DFT results

Compound; Space group; System; Functional; E_vac − E_CBM [eV]
Gd2Ge2O7; C2/m; (110) surface, ending in 2 O over Gd, from the bulk band edges; HSE06; 2.1